crystal & symmetry & system & method & near-Fermi-level density of states (DOS, window half-width ≈ 0.4 eV) [states/eV per atom] \\
\hline
Ta3AlC2 & P63/mmc & N substituting for C, 25% N & GGA-PBEsol & 0.286 \\
HfTiN$_2$ & P4/mmm, No. 123 & - & RPBE & 0.405 \\